First-principles data

formula	space group	theory	magnetic moment per atom [μB per atom]
strontium ruthenium boride (Sr2Ru5B4)	#69	DFT-r2SCAN	0.0
V2OF5	#1	r²SCAN+U	0.4
potassium calcium molybdenum fluoride (KCaMoF6)	#163	r²SCAN+U	0.3
TiI2Cl	Amm2	r²SCAN+U+rVV10	0.0
Ba4MnAs4	P42/nmc	r²SCAN+rVV10	0.3
barium chromium phosphide (BaCr2P2)	#139	DFT-r2SCAN	0.0
MnCs2Po2S6	#193	r²SCAN+rVV10	0.5
UO2I	#63	r²SCAN+rVV10	0.0
potassium chromium hafnium selenide (K3Cr2HfSe6)	#12	r²SCAN+rVV10	0.6
intermetallic V4MnRu	#123	DFT-r2SCAN	0.0
Ca2AgCoF8	Cmmm	r²SCAN+U	0.3
strontium cobalt gallium oxide (Sr2CoGaO5)	#36	r²SCAN+U	0.0